Computed values

r2SCAN on r2SCAN+rVV10 geometries gives reacted HCl (split into Cl (with no bond to the surface) and H (on N)) on GaN(10-10), with one NH2 on each top Ga and one H on each top N (coverage 1.01 per nm²) (remark: other products may be lower) an adsorption-induced vacuum level shift ΔE_vac (relative to the surface without adsorbate) of 0.82 eV.
r2SCAN on r2SCAN+rVV10 geometries predicts that reacted Ta(NtBu)(NEt2)3 (split into C12H29N3Ta (on Si) and C4H10N (on Si)) on clean Si(100)-p(2×2) with buckled dimers (surface coverage 0.42 nm⁻²) (remark: other products may be lower) has an adsorption-induced vacuum level shift ΔE_vac (relative to the surface without adsorbate) of -1.34 eV.
r2SCAN on r2SCAN+rVV10 geometries gives intact adsorbed In(NMe2)3 on hydroxylated α-Al2O3(0001) (15.3 bridging OH/nm²) (surface coverage 0.73 nm⁻²) an adsorption-induced vacuum level shift ΔE_vac (relative to the surface without adsorbate) of 0.06 eV.
r2SCAN on r2SCAN+rVV10 geometries predicts that reacted Hf(MeCp)2Me(OMe) (split into C13H17HfO (on O) and CH3 (on Cu)) on bare Cu2O(111) surface (surface coverage 0.81 nm⁻²) (remark: another termination may be more stable; the surface is metastable, as it has a lower form; includes a rearrangement of the slab; other products may be lower) has an adsorption-induced vacuum level shift ΔE_vac (relative to the surface without adsorbate) of -1.22 eV.
r2SCAN on r2SCAN+rVV10 geometries predicts that intact adsorbed (1,3-cyclohexadiene)(methylcyclopentadienyl)iridium on hydroxylated α-cristobalite SiO2(101) (single silanols, 4.9 OH/nm²) (surface coverage 0.61 nm⁻²) has an adsorption-induced vacuum level shift ΔE_vac (relative to the surface without adsorbate) of -0.39 eV.
r2SCAN on r2SCAN+rVV10 geometries gives the adsorbed product of the step O-H* + O-Zr(C5H5)(NMe2)2* → (O)2Zr(C5H5)(NMe2)* + HNMe2 (earlier: ZrCp(NMe2)3 binds at O-H and loses NMe2 as HNMe2) on hydroxylated monoclinic ZrO2(-111) surface (4.5 bridging OH/nm²) (surface coverage 0.75 nm⁻²) (remark: the product may have lower forms) an adsorption-induced vacuum level shift ΔE_vac (relative to the surface without adsorbate) of 0.07 eV.
r2SCAN on r2SCAN+rVV10 geometries predicts that intact adsorbed SiMe4 on clean m-HfO2(001) (surface coverage 0.95 nm⁻²) (remark: the surface is metastable, as it has a lower form) has an adsorption-induced vacuum level shift ΔE_vac (relative to the surface without adsorbate) of -0.63 eV.
r2SCAN on r2SCAN+rVV10 geometries gives intact adsorbed NF3 on bare (101) surface of anatase TiO2 (surface coverage 0.86 nm⁻²) (remark: at best metastable, as a reacted form is lower) an adsorption-induced vacuum level shift ΔE_vac (relative to the surface without adsorbate) of -0.18 eV.
r2SCAN on r2SCAN+rVV10 geometries predicts that intact adsorbed AlMe3 on a-Si3N4 whose surface holds 4.3 F and 4.3 NH per nm² (surface coverage 0.86 nm⁻²) (remark: one small patch, and a learned potential made the glass; the surface is metastable, as it has a lower form) has an adsorption-induced vacuum level shift ΔE_vac (relative to the surface without adsorbate) of 0.95 eV.
r2SCAN on r2SCAN+rVV10 geometries gives intact adsorbed SiMe2(NMe2)2 on clean, dimerized Si0.5Ge0.5(100) with p(2x2) dimer buckling (surface coverage 0.82 nm⁻²) (remark: one random arrangement of the alloy; at best metastable, as a reacted form is lower) an adsorption-induced vacuum level shift ΔE_vac (relative to the surface without adsorbate) of -1.47 eV.
r2SCAN on r2SCAN+rVV10 geometries predicts that reacted HBr (split into Br (on In) and H (on As)) on bare In0.5Ga0.5As(110) (coverage 0.69 per nm²) (remark: the alloy is an ordered stand-in; other products may be lower) has an adsorption-induced vacuum level shift ΔE_vac (relative to the surface without adsorbate) of 0.34 eV.
r2SCAN on r2SCAN+rVV10 geometries predicts that intact adsorbed GaMe3 on clean Ge(100)-p(2×2) with buckled dimers (surface coverage 0.78 nm⁻²) (remark: at best metastable, as a reacted form is lower) has an adsorption-induced vacuum level shift ΔE_vac (relative to the surface without adsorbate) of 0.36 eV.
r2SCAN on r2SCAN+rVV10 geometries predicts that reacted NF3 (split into FN (on O) and 2 × F (on Zn)) on ZnO(10-10) (wurtzite, clean surface) (surface coverage 0.75 nm⁻²) (remark: other products may be lower) has an adsorption-induced vacuum level shift ΔE_vac (relative to the surface without adsorbate) of 0.68 eV.
r2SCAN on r2SCAN+rVV10 geometries gives reacted H2O2 (split into O (on P) and H2O (on In)) on bare InP(110) (coverage 0.68 per nm²) (remark: other products may be lower) an adsorption-induced vacuum level shift ΔE_vac (relative to the surface without adsorbate) of 0.12 eV.
r2SCAN on r2SCAN+rVV10 geometries predicts that the adsorbed product of the step NH3 → NH2* + H* (NH3 dissociates at a bond to H) on bare InAs(110) surface (surface coverage 0.64 nm⁻²) (remark: the product may have lower forms) has an adsorption-induced vacuum level shift ΔE_vac (relative to the surface without adsorbate) of 0.11 eV.